{"formula": "orthorhombic MgNiAl4", "sg": "Pmma", "xc": "r2SCAN", "E_form [eV atom⁻¹]": -0.3}
{"formula": "monoclinic Ti5Te6Se2", "sg": "C2/m", "xc": "r2SCAN+rVV10", "E_form [eV atom⁻¹]": -1.0}
{"formula": "monoclinic CaLaTi2O6", "sg": "P2", "xc": "r2SCAN+U", "E_form [eV atom⁻¹]": -3.5}
{"formula": "tetragonal TlBa2Nb3O10", "sg": "P4/mmm", "xc": "r2SCAN", "E_form [eV atom⁻¹]": -2.9}
{"formula": "MgCu2Zn", "sg": "Fm-3m", "xc": "r2SCAN", "E_form [eV atom⁻¹]": -0.1}
{"formula": "tetragonal La5GeSi2", "sg": "I4/mcm", "xc": "r2SCAN", "E_form [eV atom⁻¹]": -0.7}
{"formula": "cubic Rb2TlCuF6", "sg": "Fm-3m", "xc": "r2SCAN", "E_form [eV atom⁻¹]": -2.4}
{"formula": "orthorhombic Mg14AlSi", "sg": "Amm2", "xc": "r2SCAN", "E_form [eV atom⁻¹]": 0.0}
{"formula": "RuRh4Ga5", "sg": "P4/mmm", "xc": "r2SCAN", "E_form [eV atom⁻¹]": -0.7}
{"formula": "Cs3AlF6", "sg": "R-3", "xc": "r2SCAN", "E_form [eV atom⁻¹]": -3.4}
{"formula": "Sr3Ir4Al4", "sg": "I-43m", "xc": "r2SCAN", "E_form [eV atom⁻¹]": -0.7}
{"formula": "AuScSnSe3", "sg": "Pnma", "xc": "r2SCAN+rVV10", "E_form [eV atom⁻¹]": -0.9}
{"formula": "orthorhombic YSc2S3", "sg": "Immm", "xc": "r2SCAN", "E_form [eV atom⁻¹]": -2.1}
{"formula": "tetragonal Cs2PoBr4Cl2", "sg": "I4/mmm", "xc": "r2SCAN+rVV10", "E_form [eV atom⁻¹]": -1.4}
{"formula": "Rb3Cd2Br7", "sg": "I4/mmm", "xc": "r2SCAN+rVV10", "E_form [eV atom⁻¹]": -1.5}
{"formula": "Ti12AuSn3", "sg": "Pmmm", "xc": "r2SCAN", "E_form [eV atom⁻¹]": -0.3}